Simulation summary

Crystal  Space group  Method  Shear modulus G [GPa]  E-modulus [GPa]  observed
LuCr2Mo5O12  R3, rhombohedral  r²SCAN+U  74  197  -
GeS2 (germanium disulphide)  P4_2/nmc, tetragonal  r2SCAN meta-GGA  15  39  GeS2 (amorphous): shear modulus 8.9 GPa, Young's modulus 20 GPa
Ca2Ti5O12  P-1, triclinic  r2SCAN meta-GGA  77  201  -
Sc2Ge2TeF13  P-1, triclinic  r²SCAN+rVV10  36  86  -
Cr6GaGe  Pm-3, cubic  r2SCAN meta-GGA  97  209  -
Fe6Ge2Si  P-62m, hexagonal  r2SCAN meta-GGA  68  180  -
Li6MgF8  Fm-3m  r2SCAN meta-GGA  43  105  -
ordered Ta1.5Nb1.5Ir11  R3, rhombohedral  r2SCAN meta-GGA  219  543  -
CaMg5Ni2O8  I4/mmm, tetragonal  r2SCAN meta-GGA  118  286  -
Li4Ba4ScB30  P4/m, tetragonal  r2SCAN meta-GGA  140  321  -
WO2 (tungsten(IV) oxide)  Pbcn, orthorhombic  r²SCAN+U  50  142  -
Sr3Mn2Sb2Te2  R-3m  r²SCAN+rVV10  26  64  -
Sc2Fe3Co  R-3m, rhombohedral  r2SCAN meta-GGA  76  189  -
Fe3NiGe4  R3, rhombohedral  r2SCAN meta-GGA  69  173  -
Ba2AgO3  Immm  r2SCAN meta-GGA  40  103  -
BaSr2Mn4Hg2As4  I4/mmm, tetragonal  r2SCAN meta-GGA  22  57  -